{"formula": "Zn₁₂In", "sg": "C2/m", "case": "neutral In antisite on the Zn site (InZn) (site 3 of 3), 26-atom cell, In-rich growth conditions", "xc": "r2SCAN", "formation enthalpy [eV]": 0.28}
{"formula": "In₂Ga₂Se₃Te", "sg": "Pm", "case": "neutral Se vacancy (VSe) (site 2 of 6), relative to the pure elements, supercell of 32 atoms", "xc": "PET-OMat-S+D3(BJ) (machine-learned potential)", "formation enthalpy [eV]": 2.21}
{"formula": "La₂Rh₄ZnGe₃", "sg": "P-4m2", "case": "neutral La vacancy (VLa), relative to the pure elements, supercell of 30 atoms", "xc": "PET-OMAD-S (machine-learned potential)", "formation enthalpy [eV]": 3.80}
{"formula": "NiAl₈", "sg": "I4/mmm", "case": "neutral Al vacancy (VAl) (next to 10 Al and 2 Ni), 27-atom cell, Ni-rich growth conditions", "xc": "MACE-MPA-0 (machine-learned potential)", "formation enthalpy [eV]": 0.17}
{"formula": "cubic Hf3N4", "sg": "I-43d", "case": "neutral N vacancy, 28-atom cell, N-rich", "xc": "SevenNet-l3i5 (machine-learned potential)", "formation enthalpy [eV]": 2.32}
{"formula": "Sr₂ScO₃F", "sg": "P4/nmm", "case": "neutral Sr vacancy (VSr) (5-fold site), relative to the pure elements, supercell of 28 atoms", "xc": "HSE06", "remark": "doubtful: it includes the strain energy of another functional's geometry", "formation enthalpy [eV]": 9.60}
{"formula": "WCr₄", "sg": "I4/m", "case": "neutral interstitial H (Hᵢ), 25-atom cell, W-rich growth conditions", "xc": "PBEsol", "formation enthalpy [eV]": 0.32}
{"formula": "Zr₃Ta₂Ti₃Si₈", "sg": "Pm", "case": "neutral Ti vacancy (VTi) (site 3 of 3), relative to the pure elements, supercell of 32 atoms", "xc": "HSE06", "remark": "doubtful: it includes the strain energy of another functional's geometry", "formation enthalpy [eV]": 2.86}
{"formula": "In₃GaS₄", "sg": "Pm", "case": "neutral In vacancy (VIn) (site 1 of 3), relative to the pure elements, supercell of 32 atoms", "xc": "LDA", "remark": "doubtful: it includes the strain energy of another functional's geometry", "formation enthalpy [eV]": 3.82}
{"formula": "Sn₅Ge₇", "sg": "P3m1", "case": "neutral interstitial Cu (Cuᵢ), 36-atom cell, Sn-rich growth conditions", "xc": "PBEsol", "remark": "doubtful", "formation enthalpy [eV]": 0.74}
{"formula": "Hf₃ZrCo₄", "sg": "R-3m", "case": "neutral Co vacancy (VCo) (next to 5 Hf and 3 Zr), relative to the pure elements, supercell of 32 atoms", "xc": "r2SCAN", "formation enthalpy [eV]": 1.84}
{"formula": "Pt3S4Te2", "sg": "C2/m", "case": "neutral Te vacancy, 27-atom cell, from the pure elements", "xc": "HSE06+D3(BJ)", "remark": "doubtful: it includes the strain energy of another functional's geometry", "formation enthalpy [eV]": 2.70}
{"formula": "AgNCO", "sg": "Cmcm", "case": "neutral N vacancy (VN), relative to the pure elements, supercell of 32 atoms", "xc": "r2SCAN+D3(BJ)-ATM", "formation enthalpy [eV]": -0.77}
{"formula": "Ag₇Cu₂", "sg": "C2/m", "case": "neutral Ag vacancy (VAg) (site 4 of 4), 27-atom cell, Cu-rich growth conditions", "xc": "PBEsol", "formation enthalpy [eV]": 1.17}
{"formula": "TaMo3Se6Te2", "sg": "P1", "case": "neutral Mo vacancy (site 3 of 3), 24-atom cell, from the pure elements", "xc": "SG4", "remark": "doubtful: it includes the strain energy of another functional's geometry", "formation enthalpy [eV]": 4.30}
{"formula": "Y₁₀Sn₃As₃", "sg": "P-62m", "case": "neutral As antisite on the Sn site (AsSn), relative to the pure elements, supercell of 32 atoms", "xc": "r2SCAN", "formation enthalpy [eV]": -1.05}